Within HSE06, substitutional Hf on the Si site near the interface of orthorhombic Hf0.5Zr0.5O2(100) on amorphous SiO2 (d = 1.0 Å from interface 2 into a-SiO2, local coordination 5 × O) (remark: one site in one model; a metastable level; this method missed its lab check) is found to have a CTL (+1/0) relative to the o-Hf0.5Zr0.5O2 VBM of 1.28 eV, an EC − ε(+1/0) for orthorhombic Hf0.5Zr0.5O2 of 4.29 eV, a +1/0 trap level above the valence band edge of amorphous SiO2 of 1.76 eV and a separation between the amorphous SiO2 conduction-band edge and the +1/0 trap level, EC − Et of 5.71 eV.